Calculated properties

r²SCAN gives monoclinic LaV3O9 (P2_1/m) (evaluated at temperature T = 300 K) a lattice thermal conductivity of 2.0 W/(m K), an isotopically pure lattice thermal conductivity of 2.0 W/(m K), a lattice thermal conductivity in 100 nm grains of 1.8 W/(m K), a lattice thermal diffusivity of 0.88 mm²/s, an isochoric heat capacity of 2.27 MJ/(m³ K) and a heat capacity weighted anharmonic linewidth percent of frequency of 2.9.